In at the coincidence interface of Cu(111) with N-terminated WC-type TaN(0001), most stable site, one solute atom per 0.66 nm², matched at 4:3 surface cells, rotated by 30°, TaN strained by -0.6% and -0.6% by r²SCAN (remark: an idealized interface, with no sites tried inside the TaN) -> distance between the indium solute and its closest copper neighbor 2.59 Å, Bader charge of solute In 0.43 e, Voronoi volume of the In solute 12.7 Å3